ordered Hf0.5Ti0.5O2 in P-1, no. 2, v_Hf, growth conditions giving the lowest defect formation energy by r²SCAN with HSE06 band edges -> energy of defect formation with the Fermi level at the gap centre 3.80 eV
CoSc7Cl12 (cobalt scandium chloride) in R-3, no. 148, (11-20) surface, Cl termination above Cl, from the bulk band edges by HSE -> E_vac − E_VBM 4.27 eV
ZrTe3O8 in Ia-3, no. 206 by r²SCAN -> shortest Te–O bond length 1.87 Å, shortest Zr–O bond length 2.08 Å
Ca0.246Sr0.754O in Fm-3m, no. 225, disordered solid solution by HSE -> calculated band gap in the presence of spin-orbit coupling 4.86 eV, calculated E_g^dir 5.03 eV, calculated E_g bowing factor 0.22 eV
β-Si3N4 in P63/m by r²SCAN -> shortest Si–N bond length 1.73 Å
Ca2HfZrO6 (calcium hafnium zirconium oxide) in P2_1/c, no. 14, Al_Zr by r²SCAN with HSE06 band edges -> no-phonon line energy for electron trapping by the defect in charge state 0 4.61 eV, relaxation energy for electron capture in charge state 0 1.31 eV, mean phonon energy E_ph for capture of an electron by the 0 charge state 55 meV, S (Huang–Rhys, lower bound) for e⁻ capture at q = 0 23.7, classical energy barrier to non-radiative electron capture by the defect in charge state 0 2.08 eV, PL peak position for radiative electron capture by the 0 charge state 3.30 eV
La3Cu3Sb4 (lanthanum copper antimonide) in I-43d, no. 220, La_Cu by r²SCAN with HSE06 band edges (remark: further charges may be stable) -> number of unpaired electrons per defect of charge +2 0.00, number of unpaired electrons per defect of charge +1 1
reidite (zirconium orthosilicate) in I4_1/a, no. 88, Si_i, growth conditions giving the lowest defect formation energy by r²SCAN with HSE06 band edges (remark: further charges may be stable) -> ΔE_f(q = +4) with the Fermi energy at the VBM -9.68 eV, ΔE_f(q = +3) with the Fermi energy at the VBM -5.30 eV, ΔE_f(q = +2) with the Fermi energy at the VBM -1.34 eV, ΔE_f(q = +1) with the Fermi energy at the VBM 3.55 eV, ΔE_f(q = 0) with the Fermi energy at the VBM 8.14 eV
beta-Ga2O3 in C2/m, Cl on O's site next to Mg on Ga's site by r²SCAN -> pairing energy (> 0 is attractive) for Cl_O^+1 + Mg_Ga^0 ⇌ (Cl_O-Mg_Ga)^+1 0.33 eV, pairing energy (> 0 is attractive) for Cl_O^+1 + Mg_Ga^-1 ⇌ (Cl_O-Mg_Ga)^0 0.65 eV
monoclinic zinc diarsenide, v_As, Wyckoff 4e, fractional coordinates (0.39, 0.58, 0.72), defect formation energy minimized over allowed chemical potentials by r²SCAN with HSE06 band edges (remark: further charges may be stable) -> ΔE_f(q = +1) with the Fermi energy at the VBM 1.45 eV, ΔE_f(q = 0) with the Fermi energy at the VBM 2.34 eV
RbSbO2 in C2/c, no. 15, (11-1) surface, O termination above Sb, from the bulk band edges by r²SCAN -> EA 2.57 eV
skutterudite-type NiSb3, (110) surface, Sb termination above 2 Sb by r²SCAN -> work function 4.51 eV
Hf2AlN (hafnium aluminum nitride) in R-3m, no. 166, (10-14) surface, Hf termination above AlN by r²SCAN -> half the trace of the surface stress tensor (tensile positive) 3.7 N/m
murchisite (Cr5S6) in P-31c, neutral Cr vacancy, site 2a at 0 0 0.25, Cr-rich by r²SCAN -> unrelaxed defect formation energy 0.54 eV, Δμ_tot -4.3 Bohr magnetons
SrMnSb2 in P4/nmm, (102) surface, ending in MnSb over Sr by r²SCAN+rVV10 -> surface energy γ 0.65 J m-2
Na3CoO3 in P-1, (11-2) surface, ending in Na over O by r²SCAN+U -> magnetization integrated within the sphere around each topmost Co atom 2.69 Bohr magnetons
antimony(III) sulfide in C2/m, no. 12, Sb_S, 4i site at (0.13, 0, 1.07) by r²SCAN+rVV10 with HSE06 band edges (remark: further charges may be stable) -> (+1/-1) thermodynamic transition level above the valence band edge 0.82 eV, (+1/-1) thermodynamic transition level below the conduction band edge 0.79 eV
monoclinic HfO2 in P21/c, N on O's site next to interstitial H by PBE0 (remark: the host may rearrange around N_O–H_i(+5); N_O–H_i(+5) may not be converged) -> pairing energy (> 0 is attractive) for N_O^+4 + H_i^+1 ⇌ (N_O-H_i)^+5 -0.64 eV
m-zirconium oxide, (Si_Zr + Y_Zr) complex by HSE -> metastable (-1/-2) thermodynamic transition level above the valence band edge 5.12 eV, metastable (-1/-2) thermodynamic transition level below the conduction band edge 0.09 eV
BaZn3V2O8(OH)2 in R-3m, N on O's site, site 6c at 0 0 0.21 by r²SCAN with HSE06 band edges (remark: By its imaginary polar vibration the perfect crystal would distort at 0 K, and these numbers are for the undistorted form) -> number of unpaired electrons per defect of charge +1 2, number of unpaired electrons per defect of charge 0 1, number of unpaired electrons per defect of charge -1 0.00
CuHg2GaTe4 (copper mercury gallium telluride) in I-4, no. 82 by r²SCAN+rVV10 -> calculated E_g^dir 0.08 eV, calculated band gap in the presence of spin-orbit coupling 0.00 eV
Pr2TiO5 (praseodymium titanium oxide) in Pnma, no. 62, (110) surface, a half-occupied layer of O termination above Pr, Pr, Ti, 3 O, 3 O, Ti, Pr, Pr, 4 O and Pr, from the bulk band edges by HSE (remark: 4f levels left out) -> E_vac − E_VBM 6.54 eV
orthorhombic copper metagermanate, (001) surface, O termination above Ge and 2 O, from the bulk band edges by r²SCAN+rVV10 -> E_vac − E_VBM 7.11 eV
Sr2ZrO4 in Pbam, (111) surface, ending in 2 O over SrO, from the bulk band edges by HSE -> E_vac − E_VBM 5.27 eV